At the HSE06 hybrid DFT level, the complex formed by substitutional B on the Si site and substitutional Ti on the Hf site in tetragonal hafnium(IV) silicate (HfSiO<sub>4</sub>) [I4<sub>1</sub>/amd, #141] (in its lowest form at each charge) (remark: the pair may not be bound; the supercell may bias an open shell's anisotropy; its two charges lie on unlike sites or axes; not checked against measurements) shows an ε(-1/-2) − E<sub>VBM</sub> at ΔV/V = -1.5% (hydrostatic) of 4.425 eV, an ε(-1/-2) − E<sub>VBM</sub> at ΔV/V = +1.5% (hydrostatic) of 4.184 eV, a (-1/-2) charge transition level above the VBM at -2% biaxial strain in the (001) plane of 4.624 eV, a (-1/-2) charge transition level above the VBM at +2% biaxial strain in the (001) plane of 3.999 eV, an ε(-1/-2) − E<sub>VBM</sub> for the lowest-energy orientation under [100] uniaxial stress at -1% strain of 4.373 eV and an ε(-1/-2) − E<sub>VBM</sub> for the lowest-energy orientation under [100] uniaxial stress at +1% strain of 4.220 eV.
At the DD-r2SCAN level, the complex formed by substitutional P on the N site and a Ga self-interstitial in gallium mononitride (GaN) (net spin 0 μB at charge +3 and 1 μB at charge +2, in a metastable form at charge +3) (remark: one charge is never the lowest (negative U); such barriers missed their lab check, and real ones can be far lower) shows a classical barrier for electron capture at charge state +3 (configuration-coordinate diagram) of 0.67 eV, a Marcus-theory energy barrier to electron capture, initial charge +3 of 0.20 eV, a classical thermal barrier for hole capture from the 1D configuration-coordinate model, starting charge state +2 of 0.60 eV and a Marcus barrier for valence-band hole capture by the +2 charge state of 0.43 eV.